1. gas-phase oxidative addition Ru(tmm)(CO)2 + CH3CH2I → Ru(C2H5)(tmm)I(CO)2, tmm: trimethylenemethane: PW6B95-D3(BJ)//ωB97X-D3(BJ) (remark: the same calculation in ωB97M-V missed its lab check on transition metals' reaction enthalpies; a species has a lower, rearranged form) Δ_rH(298 K) -32.8 kJ mol⁻¹
2. gas-phase reaction SiH3Me + HF → SiH3F + CH4: ωB97M(2)//PBE0-D3(BJ) ΔH_rxn at 298 K -127.7 kJ mol⁻¹
3. gas-phase reaction Al(CH3CH(CH2)CH3)2Br → AlBr + CH3CH(CH3)CH2CH2CH(CH3)CH3: RPBE//PBE0-D3(BJ) (remark: not checked against measurements) Δ_rH(298 K) 68.1 kJ mol⁻¹
4. the gas-phase ligand exchange Rh(CH2CHCH2)3 + BCl3 → Rh(CH2CHCH2)2Cl + BCl2CH2CHCH2: ωB97M-V//ωB97X-D3(BJ) (remark: not checked against measurements) Δ_rH(298 K) 17.3 kJ mol⁻¹, Gibbs free energy of reaction at 100 °C and 1 bar -1.8 kJ mol⁻¹, Gibbs free energy of reaction at 200 °C and 1 bar -5.8 kJ mol⁻¹, Gibbs free energy of reaction at 300 °C and 1 bar -9.5 kJ mol⁻¹, Gibbs free energy of reaction at 400 °C and 1 bar -13.0 kJ mol⁻¹